PBEsol ΔSCF on r²SCAN+rVV10 geometries run on bare (0001) face of beta-Si₃N₄, surface N atom (bonded to H and 2 Si; 0.3 Å below the adsorbate-free surface's top heavy atom) beside reacted iPrOH (split into C3H7O (on Si) and H (on N)), adsorbed at an areal density of 0.67/nm² (remark: its lab check passed, but had no case like this; the surface is metastable, as it has a lower form; other products may be lower) finished: N 1s core-level binding energy (CLBE, from the surface's pre-adsorption vacuum level, aligned to one measured peak) = 403.51 eV, EB(N 1s) − EB(substrate N 1s) = 0.69 eV
r²SCAN ΔSCF on r²SCAN+rVV10 geometries run on fully NH-covered TiN(111), with NH on the N sites that continue the bulk lattice, surface N atom (bonded to H and Ti, and to N of the adsorbate; 1.1 Å above the adsorbate-free surface's top heavy atom) beside adsorbed atomic N, adsorbed at an areal density of 1.08/nm² (remark: its lab check passed, but had no case like this; an idealized termination; a bond of the surface opens) finished: N 1s binding energy (referenced to the Fermi level, calibrated to one measured line) = 397.71 eV, EB(N 1s) − EB(substrate N 1s) = 0.49 eV, N 1s BE shift from the substrate line (initial-state part only) = -0.17 eV, screening component of the substrate-referenced nitrogen 1s binding-energy shift = 0.66 eV